compound	system	functional	remark	¹⁷O quadrupolar coupling constant C_Q [MHz]	asymmetry parameter of the nuclear quadrupole interaction
amorphous InGaZnO4 of low density (4.75 g/cm³)	O atom (bonded to 1 In and 2 Ga; 3.01 Å from the defect) at an O vacancy holding two H (charge +2; as one H on metal and a hydroxyl; the missing O was bonded to 1 In, 1 Ga and 1 Zn; nearest metals Ga at 1.8 Å, In at 2.1 Å, Zn at 2.6 Å, Ga at 3.1 Å and Zn at 3.8 Å)	r²SCAN	such values missed their lab check; a learned potential made the glass	4.94	0.24